First-principles data

With G0W0+BSE, we obtain for Br1 F1 In1 (C2/m, #12) a n at 589 nm including e–h interaction of 2.182.
Calculations on Mg2SnSiN4 (I-42m) with HSE06+BSE yield a n at 589 nm including e–h interaction of 2.319.
With G0W0+BSE, we obtain for Ca2 Cd1 O3 (P-3m1, #164) a n at 589 nm including e–h interaction of 2.086.
Calculations on Al4 Ga1 N5 (I-4, #82) (+1% uniaxial strain along [110]) with G0W0+BSE yield a n at 589 nm including e–h interaction of 2.254.
Calculations on Cd1 I2 O2 Sr2 (C2/m, #12) with HSE06+BSE yield a n at 589 nm including e–h interaction of 2.287.
When SiO2 (quartz, P3121) is measured, the refractive index is 1.5442 (at 589 nm, 293 K). With HSE06+BSE, we obtain for pyrite-type SiO2 a n at 589 nm including e–h interaction of 1.975.
With HSE06+BSE, we obtain for pyrite-type SiN2 (+2.4% biaxial strain in the (001) plane, other dimensions held) a n at 589 nm including e–h interaction of 2.343.
Experimentally, Zn2SiO4 (willemite, R-3) has a refractive index of 1.69 (at 589 nm, single value). With HSE06+BSE, we obtain for Zn2SiO4-II a n at 589 nm including e–h interaction of 1.794.
With HSE06+BSE, we obtain for O6 Sc1 Y3 (R-3, #148) (+4.5% uniaxial strain along [0001], other dimensions held) a n at 589 nm including e–h interaction of 2.059.
With HSE06+BSE, we obtain for Cd2 O8 Zr3 (C2/m, #12) (+1.5% biaxial strain in the (010) plane) a n at 589 nm including e–h interaction of 2.176.
With G0W0+BSE, we obtain for Hg1 I1 (I4/mmm, #139) (-3% biaxial strain in the (001) plane, other dimensions held) a n at 589 nm including e–h interaction of 3.391.
With HSE06+BSE, we obtain for Al1 B1 Cd1 O6 Sn1 (R3, #146) a n at 589 nm including e–h interaction of 1.954.
With HSE06+BSE, we obtain for Cd2 Cl2 O2 Zn1 (C2/m, #12) a n at 589 nm including e–h interaction of 2.194.
Calculations on Ca1 Cl4 Sn1 (C2/m, #12) (+1.2% biaxial strain in the (100) plane) with HSE06+BSE yield a n at 589 nm including e–h interaction of 2.205.
In the lab, unstrained SiC (6H, P63mc) shows a refractive index of 2.72. Calculations on 6H-SiC (P63mc, #186) (+5.4% shear strain between [11-20] and [1-100]) with HSE06+BSE yield a n at 589 nm including e–h interaction of 2.661.
Measurements on unstrained Al2O3 (phase not stated) find a refractive index of 1.76 (mean index). Calculations on θ-Al2O3 (C2/m, #12) (+2.25% shear strain between [100] and [010]) with HSE06+BSE yield a n at 589 nm including e–h interaction of 1.802.
Calculations on Br1 Cl1 H4 Hg2 N2 (Pmm2, #25) (-1.2% biaxial strain in the (001) plane) with HSE06+BSE yield a n at 589 nm including e–h interaction of 2.131.
With G0W0+BSE, we obtain for Al1 Ge1 O6 Ta1 (P42nm, #102) a n at 589 nm including e–h interaction of 2.094.
With HSE06+BSE, we obtain for Ge1 Hg3 O4 (P1, #1) (+1.5% biaxial strain in the (100) plane) a n at 589 nm including e–h interaction of 2.730.
With HSE06+BSE, we obtain for La2 O7 Zr2 (C2/m, #12) a n at 589 nm including e–h interaction of 1.988.
Calculations on La3 Lu1 O9 Sc2 (P3m1, #156) with HSE06+BSE yield a n at 589 nm including e–h interaction of 2.188.
Calculations on Ge1 Hf1 N2 O1 (Cc, #9) (-0.5% biaxial strain in the (001) plane) with G0W0+BSE yield a n at 589 nm including e–h interaction of 2.164.
Calculations on cubic double perovskite Pb2ScNbO6 with HSE06+BSE yield a n at 589 nm including e–h interaction of 2.816.
With HSE06+BSE, we obtain for NiAs-type MgTe (P63/mmc) (-0.5% uniaxial strain along [1-100]) a n at 589 nm including e–h interaction of 3.390.
Calculations on B3 Ga4 P7 (R3, #146) with HSE06+BSE yield a n at 589 nm including e–h interaction of 3.546.
In the lab, unstrained Ge1 Se2 (phase not stated) shows a refractive index of 2.65 (at 589 nm, least principal value). Calculations on Ge1 Se2 (I-42d, #122) (+0.8% biaxial strain in the (001) plane) with G0W0+BSE yield a n at 589 nm including e–h interaction of 2.681.
With G0W0+BSE, we obtain for C2H6Mg (P21/c, #14) a n at 589 nm including e–h interaction of 1.889.
With HSE06+BSE, we obtain for Bi1 Nb1 O4 (P2/c, #13) a n at 589 nm including e–h interaction of 2.753.
Calculations on Ga1 O6 Y3 (Cmc21, #36) (+2% biaxial strain in the (001) plane) with HSE06+BSE yield a n at 589 nm including e–h interaction of 2.048.
Calculations on H1 I2 Lu1 (P63/mmc, #194) (+1.6% uniaxial strain along [11-20]) with HSE06+BSE yield a n at 589 nm including e–h interaction of 2.583.
Calculations on Hf1 O6 Sn2 (P-31m, #162) with G0W0+BSE yield a n at 589 nm including e–h interaction of 2.062.
As measured, Mg2GeO4 (spinel, Fd-3m) at ambient pressure has a refractive index of 1.768 (at 589 nm). Calculations on spinel Mg2GeO4 (at 2.5 GPa) with HSE06+BSE yield a n at 589 nm including e–h interaction of 1.832.